Calculated properties

a shorted capacitor of wurtzite Al0.67Sc0.33N (0001) between Ti-ended TiN(111) electrodes, 8 cation planes thick, ordered alloy with zigzag chains of the rarer cation, rock-salt TiN strained to fit the film, abrupt single-domain model, with Ru in place of the metal of the electrode's first plane at its top interface, at the bottom electrode
functional: LDA on r²SCAN+rVV10 geometries
remark: the same calculation in r2SCAN+rVV10 missed its lab check; the electrode is strained by up to 5.6%; an electrode reconstructed; includes any change in the interface's bonding
change in the electron barrier on polarization switching (pointing away from the electrode minus toward it): -0.85 eV

4H-SiC (P63mc), As on Si's site next to vanadium (V, which isn't a vacancy) on Si's site, 4H polytype, charge +1, spin 1/2, on the hexagonal site of Si and the quasi-cubic site of Si, about Cs symmetry, nucleus: As with 4 C at 1.91 to 1.93 Å, part of the defect, 3.17 Å from the atom with the most spin
functional: PBEsol on HSE06 geometries
remark: the isotropic part lacks core polarization; in a test radical the isotropic part was over 25% off the all-electron value
isotropic ⁷⁵As hyperfine coupling a: 247 MHz
axial ⁷⁵As hyperfine coupling b (A∥ = a + 2b): 7.13 MHz

gaseous CClI3, name: chlorotriiodomethane
functional: binary-encounter-Bethe (BEB) theory on G0W0 levels//ωB97X-D3(BJ)
remark: not checked against measurements
electron-impact ionization rate coefficient (Maxwellian electrons, kT = 2 eV): 1.1e-15 m³/s
electron-impact ionization rate coefficient (Maxwellian electrons, kT = 3 eV): 7.9e-15 m³/s
electron-impact ionization rate coefficient (Maxwellian electrons, kT = 5 eV): 4.4e-14 m³/s
electron-impact ionization rate coefficient (Maxwellian electrons, kT = 10 eV): 1.9e-13 m³/s

reduced-density amorphous InGaZnO4 (ρ = 4.75 g cm⁻³), Zn atom (bonded to 4 O; 3.16 Å from the defect) at an O vacancy with one H 4.1 Å away (charge +1; as H on metal; the missing O was bonded to 2 Ga and 1 Zn; the metals nearest to the vacant site are Zn at 2.0 Å, Ga at 2.5 Å, Ga at 3.3 Å, In at 3.6 Å and In at 3.7 Å)
functional: HSE06 on r²SCAN geometries
remark: such values missed their lab check; a learned potential made the glass; includes a lasting rearrangement of the glass; the sign means little, as η is near 1
quadrupole coupling C_Q of ⁶⁷Zn: -16.0 MHz

diamond cubic elemental silicon, substitutional gold adjacent to substitutional selenium (Au(Si)–Se(Si)), in its lowest form at each charge
functional: r²SCAN
relaxation volume (charge -1, Fermi level at the valence band top): 8.1 Å³
relaxation volume (charge -1, Fermi level at the conduction band bottom): 10.9 Å³
slope of the formation energy with tensile biaxial strain in the (001) plane (charge -1, Fermi level at the valence band top): -62 meV/%
slope of the formation energy with tensile strain under uniaxial stress along [110] (charge -1, Fermi level at the valence band top, minimum over orientations): -33 meV/%
slope of the formation energy with tensile strain under uniaxial stress along [110] (charge -1, Fermi level at the valence band top, maximum over orientations): -25 meV/%

wurtzite GaN (P63mc), interstitial Mo, charge +3, spin 3/2, about Cs symmetry, nucleus: Ga with 4 N at 1.93 to 2.00 Å, 3.68 Å from the atom with the most spin, mean of 2 alike
functional: HSE06
remark: the isotropic part lacks core polarization
isotropic ⁶⁹Ga hyperfine coupling a: 15.6 MHz
axial ⁶⁹Ga hyperfine coupling b (A∥ = a + 2b): 1.41 MHz

amorphous In-Ga-Zn oxide (In:Ga:Zn = 2:3:1), O atom (bonded to 2 In, 1 Ga and 1 Zn; 3.33 Å from the defect) at an O vacancy holding one H (charge -1; as H on metal; the missing O was bonded to 1 In and 2 Ga; nearest metals In at 1.8 Å, Ga at 1.8 Å, Ga at 2.4 Å, Zn at 2.8 Å and In at 2.9 Å)
functional: r²SCAN
remark: not checked against measurements; a learned potential made the glass; metals trap two of the electrons, and in HSE06 such forms are almost never as stable as charge +1; without the cell's charged background, about 0.2 eV higher per unit of positive charge; with the core hole its sign may differ
initial-state O 1s binding-energy shift (relative to its element's mean in the defect-free film): 0.27 eV
initial-state O 1s binding-energy shift (relative to the same atom without the defect): 0.00 eV

bare Ir(111), band of the umbrella of CH3 bonded to C (2 modes per cell) at the reacting site after the step ZnEt* → Zn* + Et* (earlier: ZnEt2 dissociates at its bond to Et), 1.0 nm² cell
functional: r²SCAN+rVV10
remark: not checked against measurements; noisy force constants; the product may have lower forms
infrared intensity (per cell, field normal to the surface): 0.1 km/mol

the reaction O2* → 2 O* on Ru(0001) precovered with 3.1 Me-amd per nm², 1.59 nm² cell, Me-amd: N,N'-dimethylacetamidinate
functional: rev-vdW-DF2
remark: this method missed its lab check on clean surfaces' barriers; any barrier to entering the layer is left out
energy of the transition state relative to the gas-phase reactant: -2.52 eV

α-cristobalite SiO2(101) with 4.9 single silanols per nm², band of the O-H stretch of hydrogen-bonded OH2 bonded to Y (one mode per cell) at the reacting site before the step Y-O-H* + HfCl4 → Y-O-HfCl3* + HCl (earlier: YCp3 binds at O-H and loses Cp as CpH, then H2O replaces the grafted group's Cp with OH, releasing CpH (twice)), 1.6 nm² cell
functional: PBEsol
remark: not checked against measurements; one OH had gained or lost an atom beforehand, which the equation doesn't show; rough, from few k-points
infrared intensity (per cell, summed over both in-plane directions): 890 km/mol

indium gallium oxide (amorphous, 1 In per 1 Ga), 36 In atoms, defect-free, quenched sample 6
functional: r²SCAN
remark: not checked against measurements; a learned potential made the glass
mean initial-state In 1s binding-energy shift (of the 19 bonded to 5 O, relative to the mean of all): 0.03 eV
mean initial-state In 1s binding-energy shift (of the 15 bonded to 6 O, relative to the mean of all): -0.08 eV

hafnon (hafnium(IV) silicate), aluminum-on-silicon substitution adjacent to a fluorine-on-oxygen substitution (Al(Si)–F(O)), charge +1, spin 1/2, about C1 symmetry, nucleus: Hf with 8 O at 2.05 to 2.29 Å, 2.2 Å from the atom with the most spin
functional: r²SCAN on HSE06 geometries
net spin on the atom (in its Voronoi cell): -0.011 electrons

amorphous Si40O70 (SiOₓ, x = 1.75), reaction Si-O + HCl → Si-Cl + H-O of one molecule with one Si-O bond, at one 1.65 Å bond picked for a low transition state, with the attacked Si bonded to 3 O and 1 Si, and the leaving O to 2 Si at an angle of 146° to the bond, with the molecule beside it, before it reacts
functional: r²SCAN+rVV10
remark: the glass is a bond-switching model
distance from the attacked Si to the leaving O: 1.65 Å
distance from the attacked Si to the molecule's Cl: 6.40 Å
distance from the molecule's Cl to the transferred H: 1.29 Å
distance from the leaving O to the transferred H: 4.87 Å

pristine Co(0001), ordered monolayer of the alcohol C12H26O (R-OH → RO* + ½ H2, R = dodecyl), 4.76 molecules per nm², 1 per cell
functional: optB88-vdW on rev-vdW-DF2 geometries
remark: this kind of calculation missed its lab check; such changes were mostly too negative; noisy by about 0.05 eV
change in work function on coating: -2.08 eV

initially unpassivated NbN(100) with hydrogen adsorbed to an areal density of 2.6 atoms/nm², removal of one surface atom as NbH(g), 0.78 nm² cell
functional: r²SCAN+rVV10
remark: not checked against measurements; an upper bound
removal energy (at the easiest site found, with any ligands taken from the surface): 8.18 eV

monoclinic HfO2(-111) hydroxylated to 2.3 bridged and 2.3 terminal OH groups/nm², Sn atom (bonded to 4 N, and to O of the surface) of intact adsorbed Sn(NMe2)4, coverage 0.76 per nm²
functional: HSE06 ΔSCF on r²SCAN+rVV10 geometries
remark: not checked against measurements; at best metastable, as a reacted form is lower
core-level Sn 3d5/2 binding-energy shift (relative to Sn bonded to 4 N in gaseous Sn(NMe2)4): -0.20 eV

rhodium monosilicide (Pnma), vacancy-mediated silver diffusion, on Rh's site, paired with a vacancy of Rh, axes b < a < c
functional: PBEsol on r²SCAN geometries
remark: the same calculation in r2SCAN missed its lab check; an upper bound
activation energy of diffusion at a fixed vacancy concentration: 2.75 eV

loss of one H atom from adsorbed CH2C(CH)CH2 to the Al/Ru-terminated RuAl(110) surface, leaving CH2C(CH)CH* and H*
functional: harmonic transition-state theory on RPBE//rev-vdW-DF2
log10 of the forward rate constant in s⁻¹ (200 °C): 7.1
log10 of the forward rate constant in s⁻¹ (300 °C): 8.1
log10 of the forward rate constant in s⁻¹ (400 °C): 8.9
log10 of the backward rate constant in s⁻¹ (300 °C, per site at unit coverages): 8.4

Si2H6 adsorbed on Ni-terminated δ-Ni2Si(100) (axes b < a < c) precovered with 13.4 Si per nm², 1.05 nm² cell
functional: RPBE//rev-vdW-DF2
remark: the same calculation in rev-vdW-DF2 missed its lab check on clean surfaces
adsorption energy (negative if bound): 0.25 eV

wurtzite beryllium monoxide (P63mc), rhodium-on-beryllium substitution (Rh(Be)), in the growth that favours it most, with chemical potentials relative to the elements of 0 eV for Rh and -4.42 eV for Be
functional: r²SCAN with HSE06 band edges
remark: an unsure finite-size correction; not checked against measurements
formation energy with Fermi level at valence band top (charge +3): -0.97 eV
formation energy with Fermi level at valence band top (charge +2): -0.43 eV
formation energy with Fermi level at valence band top (charge -3): 24.98 eV

AlHCl2 on the θ-CuAl2(101) surface terminated by Al and Cu
functional: detailed balance with unit sticking on r²SCAN+rVV10//rev-vdW-DF2
remark: the same calculation in rev-vdW-DF2 missed its lab check on binding energies
log10 of the desorption rate constant in s⁻¹ (200 °C): 0.5
log10 of the desorption rate constant in s⁻¹ (300 °C): 3.3
log10 of the desorption rate constant in s⁻¹ (400 °C): 5.3

reaction Mo(PhMe)2* → Mo(PhMe)* + PhMe* on Mo(110) precovered with 9.1 O per nm², 1.75 nm² cell
functional: RPBE//rev-vdW-DF2
remark: includes a transfer of charge that depends on the cell, and is probably overstated; the barrier may be too high, as the path starts above the reactants' lowest state; the path may rise further; only an estimate, as no saddle converged
activation barrier from the adsorbed reactant: 3.07 eV

Si on C's site near the interface of nitrided SiO2 on the polar faces of 4H-SiC, 6.4 Å into the 4H-SiC from interface 1, the Si face, (0001), of 4H-SiC against nitrided SiO2, at a site bonded to 4 Si
functional: HSE06
remark: one site in one model; one charge is only metastable; this method missed its lab check
transition level above valence band of 4H-SiC (+2/+1): -0.09 eV
transition level below conduction band of 4H-SiC (+2/+1): 3.22 eV
transition level above valence band of amorphous SiO2 (+2/+1): 2.39 eV
transition level below conduction band of amorphous SiO2 (+2/+1): 5.08 eV

β-Si3N4(0001) with 6.0 NH2 and 6.0 NH per nm², etch step (*N)2(*NH)Si(OH) + HCl(g) → (*N)2(*NH)SiCl + H2O(g) (HCl replacing OH), 1.50 nm² cell
functional: HSE06-D3(BJ)//r²SCAN+rVV10 with a CCSD(T) cluster correction
remark: not checked against measurements
reaction energy (from the separated reactants to the separated products): 0.31 eV
reaction energy (from the separated reactants to the adsorbed products, before desorption): -0.10 eV
desorption energy of the gaseous product: 0.41 eV